First-principles data

AlMg7 (space group #187) by r2SCAN meta-GGA → partial DOS of Al 3p states at E_F per eV and Al atom 0.49
gamma′-PdFe3N by r2SCAN meta-GGA → partial DOS of Fe 3d states at E_F per eV and Fe atom 0.90, partial DOS of Pd 4d states at E_F per eV and Pd atom 0.28, partial DOS of N 2p states at E_F per eV and N atom 0.10
Ir2WMg (space group #123) by r2SCAN meta-GGA → partial DOS of W 5d states at E_F per eV and W atom 0.68, partial DOS of Ir 5d states at E_F per eV and Ir atom 0.42
Au5Al2Bi (space group Immm) by r2SCAN meta-GGA → partial DOS of Au 5d states at E_F per eV and Au atom 0.092, partial DOS of Al 3p states at E_F per eV and Al atom 0.36, partial DOS of Bi 6s states at E_F per eV and Bi atom 0.030, partial DOS of Bi 6p states at E_F per eV and Bi atom 0.76
Ca6PtAs2 (space group P-62m) by r²SCAN+rVV10 → partial DOS of Ca 3d states at E_F per eV and Ca atom 0.32, partial DOS of Pt 5d states at E_F per eV and Pt atom 0.047, partial DOS of As 4s states at E_F per eV and As atom 0.008, partial DOS of As 4p states at E_F per eV and As atom 0.14
Ga2PdNiSr (space group #119) by r2SCAN meta-GGA → partial DOS of Sr 4d states at E_F per eV and Sr atom 0.43, partial DOS of Ni 3d states at E_F per eV and Ni atom 0.80, partial DOS of Pd 4d states at E_F per eV and Pd atom 0.28, partial DOS of Ga 4s states at E_F per eV and Ga atom 0.056, partial DOS of Ga 4p states at E_F per eV and Ga atom 0.58
NaBa3RhO6 (space group R-3c) by r2SCAN meta-GGA → partial DOS of Ba 5d states at E_F per eV and Ba atom 0.027, partial DOS of Rh 4d states at E_F per eV and Rh atom 0.64, partial DOS of O 2p states at E_F per eV and O atom 0.10
RhMnZr2 (space group #225) by r2SCAN meta-GGA → partial DOS of Zr 4d states at E_F per eV and Zr atom 0.90, partial DOS of Mn 3d states at E_F per eV and Mn atom 1.47, partial DOS of Rh 4d states at E_F per eV and Rh atom 0.43